Simulation summary

According to HSE06 hybrid DFT, the Al_Zn defect in Zn₄SeS₃ in P4̄3m (ordered alloy) has a shortest Al–S bond length, q = +1 of 2.28 Å and an off-center displacement of Al (charge state +1) of 0.01 Å.